Calculated properties

When CuIn₄AlO₈ in F4̄3m, cubic is calculated with r2SCAN, the a is 8.885 angstrom, the crystal density is 6.419 g/cm³ and the average nearest-neighbor distance is 2.008 angstrom. We ran MACE-MPA-0 (machine-learned potential) on La₄Y₄SnGe₃N₂ in Amm2, orthorhombic and found that its Voigt–Reuss–Hill shear modulus is 40.04 GPa, its E_VRH is 99.10 GPa, its Poisson's ratio (Hill) is 0.237, its longitudinal wave velocity of the polycrystalline aggregate is 4.445 km s⁻¹, its shear sound speed (polycrystalline) is 2.608 km s⁻¹ and its Debye temperature derived from elastic moduli is 291.7 K. When La6ZnCuAl6Si4 in P-62m is calculated with r2SCAN, the crystal density is 5.119 g/cm³, the average nearest-neighbor distance is 2.836 angstrom, the a is 7.262 angstrom, the length of lattice vector c is 8.783 angstrom and the mean bond length between the Zn site and its 9 nearest neighbours is 2.848 angstrom. We ran PBEsol on Rh₈AgAu in P2/m, monoclinic and found that its density of states within about 0.2 eV of the Fermi energy is 1.240 states/eV per atom, its Voigt–Reuss–Hill shear modulus is 116.7 GPa, its E_VRH is 303.4 GPa, its Poisson's ratio (Hill) is 0.299, its longitudinal wave velocity of the polycrystalline aggregate is 5.546 km s⁻¹ and its shear sound speed (polycrystalline) is 2.967 km s⁻¹.